Simulation summary

- orthorhombic Ca₂Pd₄Al₃ (space group No. 64): r²SCAN small-sphere absorption in water over the 400–700 nm range 27 μm²/μm³, small-sphere absorption in water over the 700–1350 nm range 4.7 μm²/μm³
- tetragonal ErFe₂Ge₂ (space group No. 139): r²SCAN small-sphere absorption in water over the 400–700 nm range 18 μm²/μm³, small-sphere absorption in water over the 700–1350 nm range 5.6 μm²/μm³
- orthorhombic YTaIr (space group No. 74): r²SCAN small-sphere absorption in water over the 400–700 nm range 13 μm²/μm³, small-sphere absorption in water over the 700–1350 nm range 5.0 μm²/μm³
- monoclinic ScZr₂Au₆ (space group No. 12): r²SCAN small-sphere absorption in water over the 400–700 nm range 14 μm²/μm³, small-sphere absorption in water over the 700–1350 nm range 5.7 μm²/μm³